Computed values

Formula & Space group & Case & Functional & Distance of the one-shot GW band gap from 0.95 eV [eV] \\
\hline
Sn3TeSe5 & P31m, No. 157 & start: r²SCAN & derived from G₀W₀@r²SCAN & 0.16 \\
GaAlSb2 (gallium aluminum antimonide) & R3m, No. 160 & start: r²SCAN & derived from G₀W₀@r²SCAN & 0.25 \\